Calculated properties

At the PBEsol level, AgCrSe3Sn in Cmcm (remark: doubtful: differences from other cells or methods may come from unequal k-meshes, smearings or other settings) shows a spin polarisation in the vicinity of the Fermi level of 70.48 %.